Calculated properties

We ran MACE-MPA-0 (machine-learned potential) on an atomically thin sheet of TaSnS$_4$ (-1.2% in-plane biaxial strain) and found that its total energy per atom referenced to zero strain is 2.793 meV/atom and its average in-plane stress (tensile positive) is -0.973 N/m.
We ran SevenNet-0 (machine-learned potential) on AgBiGe$_2$P$_4$ (I$\bar{4}$) (under biaxial strain of +2% in the (001) plane) and found that its total energy per atom referenced to zero strain is 3.711 meV/atom and its average of the two in-plane principal stresses (tension taken as positive) is 1.270 GPa.
When SiGe (Pmma) (+1.2% strain applied along the [001] axis) is calculated with GFN1-xTB (tight binding), the total energy per atom referenced to zero strain is 0.804 meV/atom and the applied uniaxial stress (σ > 0 for tension) is 0.935 GPa.
We ran MACE-MPA-0 (machine-learned potential) on Ag2Al2SeS3 (C2) (+1.5% biaxial strain in the (001) plane) and found that its total energy per atom referenced to zero strain is 2.044 meV/atom and its average of the two in-plane principal stresses (tension taken as positive) is 0.969 GPa.
We ran PBEsol on AlInN$_2$ (R3m) (under biaxial strain of +2% in the (0001) plane) and found that its total energy per atom referenced to zero strain is 10.24 meV/atom and its average of the two in-plane principal stresses (tension taken as positive) is 6.282 GPa.
We ran PET-OMat-S (machine-learned potential) on Sr$_4$MoFe$_3$O$_{12}$ (P4/mmm) (-3% strain applied along the [100] axis) and found that its total energy per atom referenced to zero strain is 7.740 meV/atom and its applied uniaxial stress (σ > 0 for tension) is -6.719 GPa.
We ran PBE on MoGeSi (I4mm) (+4.5% uniaxial strain along [110], other dimensions held) and found that its total energy per atom referenced to zero strain is 31.49 meV/atom and its applied uniaxial stress (σ > 0 for tension) is 14.76 GPa.
When an atomically thin sheet of MoSeTe (+2.4% in-plane biaxial strain) is calculated with MACE-MPA-0 (machine-learned potential), the total energy per atom referenced to zero strain is 12.87 meV/atom and the average in-plane stress (tensile positive) is 2.416 N/m.
When EuScMn4P4 (P2/m) (+2.4% uniaxial strain along [010]) is calculated with SevenNet-0 (machine-learned potential), the total energy per atom referenced to zero strain is 3.049 meV/atom and the applied uniaxial stress (σ > 0 for tension) is 2.686 GPa.
When InGaN$_2$ (P$\bar{4}$m2) (under biaxial strain of +0.5% in the (001) plane) is calculated with GFN1-xTB (tight binding), the total energy per atom referenced to zero strain is 0.271 meV/atom and the average of the two in-plane principal stresses (tension taken as positive) is 0.564 GPa.
When HfZrC$_2$ (R$\bar{3}$m) (under biaxial strain of -1% in the (0001) plane) is calculated with PET-MAD-S 1.6 (machine-learned potential), the total energy per atom referenced to zero strain is 3.736 meV/atom and the average of the two in-plane principal stresses (tension taken as positive) is -4.715 GPa.
We ran MACE-MPA-0 (machine-learned potential) on In$_4$Ga$_3$P$_2$As$_5$ (R3m) (under biaxial strain of -2.4% in the (0001) plane) and found that its total energy per atom referenced to zero strain is 11.18 meV/atom and its average of the two in-plane principal stresses (tension taken as positive) is -2.915 GPa.
When hexagonal BaTiO3 (P63/mmc) (+2% uniaxial strain along [0001]) is calculated with rigid-ion Morse (force field), the total energy per atom referenced to zero strain is 4.630 meV/atom and the applied uniaxial stress (σ > 0 for tension) is 5.544 GPa.
We ran PBEsol on Na4SnO4 (P-1) (-4.5% uniaxial strain along [001], other dimensions held) and found that its total energy per atom referenced to zero strain is 7.658 meV/atom and its applied uniaxial stress (σ > 0 for tension) is -3.701 GPa.
When Mg$_2$SnSiN$_4$ (I$\bar{4}$) (uniaxial strain ∥ [100]: +1.5%, transverse dimensions constant) is calculated with PBE, the total energy per atom referenced to zero strain is 1.893 meV/atom and the applied uniaxial stress (σ > 0 for tension) is 3.178 GPa.
When WMoS$_4$ (P$\bar{6}$m2) (under biaxial strain of +2% in the (0001) plane) is calculated with GFN1-xTB (tight binding) (remark: doubtful: it relaxed to a cell whose proportions differ from the given one's by over 8%), the total energy per atom referenced to zero strain is 8.914 meV/atom and the average of the two in-plane principal stresses (tension taken as positive) is 3.988 GPa.
When an atomically thin sheet of MoReSe$_4$ (+1% in-plane biaxial strain) is calculated with PET-OMAD-S (machine-learned potential), the total energy per atom referenced to zero strain is 2.501 meV/atom and the average in-plane stress (tensile positive) is 1.288 N/m.
We ran PBE on K2CdSe2O6 (R-3m) (-1% biaxial strain in the (0001) plane) and found that its total energy per atom referenced to zero strain is 1.452 meV/atom and its average of the two in-plane principal stresses (tension taken as positive) is -1.189 GPa.
When InCu3O2 (R-3m) (+0.8% biaxial strain in the (0001) plane) is calculated with PET-OMAD-S (machine-learned potential), the total energy per atom referenced to zero strain is 0.336 meV/atom and the average of the two in-plane principal stresses (tension taken as positive) is 0.429 GPa.
When an atomically thin sheet of Ta$_2$PdS$_6$ (+1% in-plane biaxial strain) is calculated with PET-OMAD-S (machine-learned potential), the total energy per atom referenced to zero strain is 2.204 meV/atom and the average in-plane stress (tensile positive) is 1.074 N/m.
We ran MACE-MPA-0 (machine-learned potential) on a sheet of HfSTe (+1.2% biaxial strain in its plane) and found that its total energy per atom referenced to zero strain is 2.297 meV/atom and its average in-plane stress (tensile positive) is 0.712 N/m.
We ran EAM (force field) on Ta$_4$NiAl$_{11}$ (C222) (under biaxial strain of -1% in the (001) plane) (remark: doubtful: it relaxed to a cell whose proportions differ from the given one's by over 8%) and found that its total energy per atom referenced to zero strain is 1.841 meV/atom and its average of the two in-plane principal stresses (tension taken as positive) is -1.703 GPa.
When Sn3GeO8 (C2/m) (+3% biaxial strain in the (001) plane, other dimensions held) is calculated with PBEsol (remark: doubtful), the total energy per atom referenced to zero strain is 27.14 meV/atom.
When CdMgGa$_4$O$_8$ (F$\bar{4}$3m) (under biaxial strain of +1% in the (001) plane) is calculated with PBEsol, the total energy per atom referenced to zero strain is 1.050 meV/atom and the average of the two in-plane principal stresses (tension taken as positive) is 1.663 GPa.